Calculated properties

crystal; symmetry; method; average Si-site bond length (7 nearest neighbors) [Å]
Si3Sn; Cm; GGA-PBEsol; 2.789